Simulation summary

Compound  Symmetry  Case  Functional  Result  measured
Mn$_{2}$FePtNi$_{8}$ intermetallic  Cm  (100) in-plane biaxial strain of -0.8%  DFT-r2SCAN  density of states within about 0.4 eV of the Fermi energy 0.509 states/eV per atom; degree of spin polarisation around E$_{F}$ -34.77 %; largest atomic spin magnetic moment 3.669 Bohr magnetons; energy relative to the unstrained structure 1.794 meV atom⁻¹; mean in-plane normal stress in the tension-positive convention -3.092 GPa  -
Ta3O8  Pmma  -1.5% uniaxial strain along [010]  HSEsol  density of states within about 0.4 eV of the Fermi energy 0.276 states/eV per atom; energy relative to the unstrained structure 4.724 meV atom⁻¹; tension-positive uniaxial stress -8.054 GPa  -
PbSn$_{4}$HgSe$_{6}$ (lead tin mercury selenide)  P2/m  -  DFT-HSE06  density of states within about 0.4 eV of the Fermi energy 0.142 states/eV per atom  -
TiCoSi (titanium cobalt silicide)  Pnma  +1% axial strain in the [100] direction  DFT-PBEsol  density of states within about 0.4 eV of the Fermi energy 0.764 states/eV per atom; energy relative to the unstrained structure 0.797 meV atom⁻¹; tension-positive uniaxial stress 2.355 GPa  -
spinel CuCr$_{2}$Se$_{4}$  -  -0.75% axial strain in the [111] direction  DFT-PBEsol  density of states within about 0.4 eV of the Fermi energy 0.347 states/eV per atom; degree of spin polarisation around E$_{F}$ 66.91 %; largest atomic spin magnetic moment 2.757 Bohr magnetons; energy relative to the unstrained structure 0.308 meV atom⁻¹; tension-positive uniaxial stress -0.638 GPa  unstrained CuCr2Se4 (spinel, Fd-3m): ordered moment = 2.3179 μB (for Cr, 298 K, B site)
Ta$_{2}$Se (tantalum selenide)  C2/m  -  OFR2  density of states within about 0.4 eV of the Fermi energy 0.510 states/eV per atom  -
Ti$_{4}$ZnRh intermetallic  P4/nmm  pressure: 8 GPa  vdW-DF-cx  density of states within about 0.4 eV of the Fermi energy 0.705 states/eV per atom  -
NbW$_{2}$Mo$_{8}$ intermetallic  C2/m  -2.4% (010) biaxial strain, out-of-plane dimension fixed  HSE03  density of states within about 0.4 eV of the Fermi energy 0.424 states/eV per atom; energy relative to the unstrained structure 41.13 meV atom⁻¹; mean in-plane normal stress in the tension-positive convention -18.51 GPa  -
Ir$_{4}$SiGe  Pmn2$_{1}$  +1.8% [100]/[001] shear strain  r²SCAN+SOC  density of states within about 0.4 eV of the Fermi energy 0.491 states/eV per atom  -
MnCo$_{2}$Ni$_{9}$ intermetallic  P4/mmm  -  DFT (LDA)  density of states within about 0.4 eV of the Fermi energy 1.274 states/eV per atom; degree of spin polarisation around E$_{F}$ -53.33 %; largest atomic spin magnetic moment 2.995 Bohr magnetons  -
LaFe$_{2}$Ga intermetallic  P6$_{3}$/mmc  ferromagnetic order  optB88-vdW  density of states within about 0.4 eV of the Fermi energy 0.977 states/eV per atom; degree of spin polarisation around E$_{F}$ -2.36 %; largest atomic spin magnetic moment 1.051 Bohr magnetons  -
MgNi$_{2}$Te$_{3}$ (magnesium nickel telluride)  P6$_{3}$22  (0001) in-plane biaxial strain of -1.6%  DFT-PBEsol  density of states within about 0.4 eV of the Fermi energy 0.583 states/eV per atom; energy relative to the unstrained structure 3.888 meV atom⁻¹; mean in-plane normal stress in the tension-positive convention -1.872 GPa  -
brownmillerite Sr$_{2}$Fe$_{2}$O$_{5}$  Pbcm  +0.8% axial strain in the [010] direction  DFT-r2SCAN  density of states within about 0.4 eV of the Fermi energy 0.173 states/eV per atom; degree of spin polarisation around E$_{F}$ -65.66 %; largest atomic spin magnetic moment 3.806 Bohr magnetons; energy relative to the unstrained structure 0.385 meV atom⁻¹; tension-positive uniaxial stress 0.621 GPa  unstrained Sr2Fe2O5 (Pnma): ordered moment = 4.5 μB (for Fe, 77 K)
W$_{2}$MoSiC$_{4}$  P3m1  ordering with P3m1 symmetry, 30% of pairs unlike  optB88-vdW  density of states within about 0.4 eV of the Fermi energy 0.524 states/eV per atom  -
Ir$_{2}$Ni$_{2}$Cu$_{2}$AlGa$_{5}$  I4mm  -  DFT-r2SCAN  density of states within about 0.4 eV of the Fermi energy 0.290 states/eV per atom  -
MgZr$_{2}$Pt$_{9}$ intermetallic  P4/mmm  +2% (110) biaxial strain, out-of-plane dimension fixed  HSEsol  density of states within about 0.4 eV of the Fermi energy 0.443 states/eV per atom; energy relative to the unstrained structure 20.66 meV atom⁻¹; mean in-plane normal stress in the tension-positive convention 10.17 GPa  -
Cd8Se5STe2  F222  -  DFT-r2SCAN  density of states within about 0.4 eV of the Fermi energy 0.277 states/eV per atom  -
Hf$_{3}$ZrS$_{4}$Se$_{4}$  P$\bar{3}$m1  same cell size and shape as Hf$_{3}$TiS$_{4}$Se$_{4}$  DFT (LDA)  density of states within about 0.4 eV of the Fermi energy 0.143 states/eV per atom  -
Hf$_{3}$Zr$_{3}$Ru$_{4}$Ir$_{2}$ intermetallic  P4/mmm  -  r²SCAN+rVV10  density of states within about 0.4 eV of the Fermi energy 0.529 states/eV per atom  -
Sn$_{5}$S$_{6}$Te$_{4}$  P3m1  (0001) in-plane biaxial strain of +1.6%  rev-vdW-DF2  density of states within about 0.4 eV of the Fermi energy 0.388 states/eV per atom; mean in-plane normal stress in the tension-positive convention 1.276 GPa  -
HfNb$_{6}$C$_{2}$N$_{5}$  Imm2  -  DFT-r2SCAN  density of states within about 0.4 eV of the Fermi energy 0.402 states/eV per atom  -
IrNi3Cu6Al2  P3m1  -  BEEF-vdW  density of states within about 0.4 eV of the Fermi energy 0.567 states/eV per atom  -
MgZrIrRh intermetallic  P$\bar{4}$2m  -  DFT-HSE06  density of states within about 0.4 eV of the Fermi energy 0.230 states/eV per atom  -
TaSnSi4CGe5  R3  -  optB86b-vdW  density of states within about 0.4 eV of the Fermi energy 0.431 states/eV per atom  -